Simulation summary

In experiments on NbC (Fm-3m), the mean surface energy is 2.35 J/m². GGA-PBEsol gives the (110) surface plane of rock-salt NbC [Fm-3m] (film 11.0 angstroms in thickness) a γ_surf of 3.35 J m⁻².
GGA-PBE gives Mn substituting for Re in TaRe [Cmmm] (1 in 16) a density of states within about 0.4 eV of the Fermi energy of 0.586 states/eV per atom, a spin polarization near EF of 8.13 %, a total magnetization of the cell of 2.017 μB and a maximum site-projected spin moment of 2.211 μB.
SCAN gives ZnSnSb2 [I-42d] (remark: doubtful: it includes the strain energy of another functional's geometry) a formation energy per atom of -0.04 eV per atom.
revPBE+D3(BJ) predicts that zinc gallium sulfide (ZnGa2S4) [R-3m] has a hole effective mass (harmonic mean over directions) of 0.875 m0.
GGA-PBE predicts that a (010) film of ZrNi (about 10 Å thick, with Ti for the outermost Zr) has a WF of 3.99 eV.
GGA-PBE predicts that the (100) surface of Cu2As [P4/nmm] (9.6 Å film) has a ⟨dNN⟩ of 2.445 Å, a z_max − z_min of the slab's atomic positions of 7.946 Å and a shortest nearest-neighbor distance of 2.404 Å.
GGA-PBE predicts that ordered Zr0.5Ti0.5Si2 [Amm2] has a formation energy per atom of -0.60 eV per atom.
MACE-MPA-0 (machine-learned potential) predicts that the (100) surface of SrPbHf2O6 [I-42m] (5.7 Å film) has a γ_surf of 0.91 J m⁻².
HSEsol gives the (11-20) surface of AlGaMgO4 [R3m] (7.9 Å film) an electron affinity of 3.06 eV.
GGA-PBE predicts that the (10-10) surface plane of tantalum nitride (TaN) [P-62m] (film 16.5 angstroms in thickness) has a density of states within about 0.2 eV of the Fermi energy of 0.246 states/eV per atom.
SevenNet-l3i5+D3(BJ) (machine-learned potential) predicts that a neutral indium vacancy (V_In) in ordered In0.5Al0.5P0.5As0.5 [Pmm2] (32-atom supercell, elemental reference states) has a formation energy of 2.46 eV.
MACE-MPA-0 (machine-learned potential) predicts that a neutral In vacancy (site 2 of 2) in In2Ga3AlP6 [P1] (24-atom cell, from the pure elements) has a formation energy of 2.76 eV.
r²SCAN predicts that a 2D form of ordered Ta0.5Nb0.5MoS4 has a WF of 6.13 eV.
DFT-LDA gives a gold substitutional on lithium (Au_Li) in Li-Al compound LiAl [I41/amd] (-0.75% (001) epitaxial strain, dopant fraction 1/16) a density of states within about 0.4 eV of the Fermi energy of 0.185 states/eV per atom.
GGA-PBE predicts that ordered SrZr0.5Ti0.5O3 [P4mm] has an atomic volume of 13.5 Å^3/atom.
r²SCAN gives the (111) surface plane of cubic Ag2O (film 8.3 angstroms in thickness) an electron affinity of 4.45 eV.
PW91 predicts that an oxygen substitutional on nitrogen (O_N) in Ti2CN [R-3m] (25% O doping) has a density of states within about 0.4 eV of the Fermi energy of 0.346 states/eV per atom.
GGA-PBE predicts that the (111) surface of diamond-cubic Ge [Fd-3m] (10.0 Å film, hydrogen-capped) has a distance between the slab's top and bottom atomic planes, not counting H of 7.367 Å and a smallest separation between two non-hydrogen atoms of 2.482 Å.
PET-OMAD-S+D3(BJ) (machine-learned potential) predicts that ZnCd3S4 [P-43m] has an atomic volume of 22.6 Å^3/atom.
r2SCAN0 predicts that Al2AsPO8 [I-4] (remark: doubtful: it includes the strain energy of another functional's geometry) has an enthalpy of mixing ΔH_mix from the I-4 end members AlAsO4 and AlPO4 of 1.309 meV per atom.
GGA-PBEsol predicts that TiSiO4 [Cmmm] has a length of lattice vector a of 6.239 Å, a b of 6.294 Å, a c-axis lattice parameter of 2.786 Å, a D_calc of 4.249 g/cm^3, a ⟨dNN⟩ of 1.826 Å and a shortest nearest-neighbor distance of 1.808 Å.
PET-OMAD-S (machine-learned potential) predicts that the (10-10) surface plane of palladium silicide (Pd2Si) [P-62m] (film 11.2 angstroms in thickness) has a γ_surf of 1.69 J m⁻².
WC gives the (010) surface plane of Ge2N2O [Cmc21] (film 5.8 angstroms in thickness) (remark: doubtful: it includes the strain energy of another functional's geometry) a γ_surf of 1.53 J m⁻².
PET-OMat-S (machine-learned potential) gives a zinc substitutional on cadmium (Zn_Cd) in Cs4CdAsP [R3m] (substituted fraction x = 1/4) a ΔE_sub of -0.25 eV.